Simulation summary

LAK on r2SCAN geometries predicts that an O atom (bonded to 1 Ga and 2 Zn at 1.84 to 1.94 Å) (the higher in coupling of 2 such) in a-In–Ga–Zn–O with cation ratio In:Ga:Zn = 1:1:2 (defect-free, quenched sample 6) (remark: such values missed their lab check; a learned potential made the glass) has a C_Q(¹⁷O) of 5.05 MHz.
r2SCAN with semicore states predicts that an O atom (bonded to 1 In and 2 Zn at 1.88 to 2.01 Å) in InGaZnO₄ (amorphous, low density, 4.75 g/cm³) (defect-free, quenched sample 2) (remark: such values missed their lab check; a learned potential made the glass) has a C_Q(¹⁷O) of 5.12 MHz.
LAK on r2SCAN geometries predicts that an O atom (bonded to 1 In and 2 Ga at 1.83 to 2.12 Å) in amorphous In-Ga-O with In:Ga = 2:1 (defect-free, quenched sample 2) (remark: such values missed their lab check; a learned potential made the glass) has a C_Q(¹⁷O) of 5.41 MHz.
HSE06 on r2SCAN geometries gives an O atom (bonded to 2 Ga and 1 Zn; 2.19 Å from the defect) at an O vacancy holding one H (charge -1; as H on metal; the missing O was bonded to 2 Ga and 2 Zn; nearest metals Ga at 1.1 Å, Ga at 1.7 Å, Zn at 2.5 Å, Ga at 3.2 Å and Zn at 3.4 Å) in amorphous Ga-Zn-O with Ga:Zn = 2:1 (remark: such values missed their lab check; a learned potential made the glass; metals trap two of the electrons, and in HSE06 such forms are almost never as stable as charge +1; includes a lasting rearrangement of the glass) a C_Q(¹⁷O) of 5.14 MHz.
HSE06 on r2SCAN geometries gives an O atom (bonded to 3 In and 1 Ga; to 4 In without the defect; 3.78 Å from the defect) at an O vacancy (charge +2; the missing O was bonded to 3 In and 1 Ga; nearest metals In at 2.2 Å, In at 2.3 Å, In at 2.4 Å, Ga at 2.4 Å and In at 3.1 Å) in a-In–Ga–Zn–O with cation ratio In:Ga:Zn = 4:1:1 (remark: such values missed their lab check; a learned potential made the glass) a C_Q(¹⁷O) of -2.42 MHz.
HSE06 on r2SCAN geometries predicts that an O atom (bonded to 1 In and 3 Zn at 1.95 to 2.25 Å) in amorphous In-Zn-O with In:Zn = 1:3 (defect-free, quenched sample 3) (remark: such values missed their lab check; a learned potential made the glass) has a C_Q(¹⁷O) of -1.07 MHz.
LAK on r2SCAN geometries predicts that an O atom (bonded to 1 In and 2 Ga at 1.84 to 2.09 Å) in amorphous In-Ga-Zn oxide (In:Ga:Zn = 2:2:1) (defect-free, quenched sample 2) (remark: such values missed their lab check; a learned potential made the glass) has a C_Q(¹⁷O) of 5.67 MHz.
r2SCAN with semicore states gives an O atom (bonded to 2 Ga and 1 Zn at 1.79 to 2.24 Å) in a-In–Ga–Zn–O with cation ratio In:Ga:Zn = 1:3:2 (defect-free, quenched sample 3) (remark: such values missed their lab check; a learned potential made the glass; the sign means little, as η is near 1) a C_Q(¹⁷O) of -5.57 MHz.